Calculated properties

HSE06 predicts that an iridium interstitial in GaN (charge 0, spin 1/2, about Cs symmetry, nucleus: Ga with 4 N at 1.95 to 1.99 Å and 1 Ir at 2.58 Å, 2.58 Å from the atom with the most spin, mean of 2 alike) (remark: the isotropic part lacks core polarization) has a ⁶⁹Ga isotropic hyperfine coupling of -12.0 MHz and an axial hyperfine coupling constant b of ⁶⁹Ga (with A∥ = a + 2b) of 0.61 MHz.